First-principles data

1. zinc vanadium oxide (Zn2VO4) (No. 74): r2SCAN D_calc 5.53 g/cm^3, E_hull (compound itself excluded from the hull) 25 meV per atom, cohesive energy 4.75 eV per atom [expt.: Zn2VO4 (Fd-3m): density = 5200 kg/m³]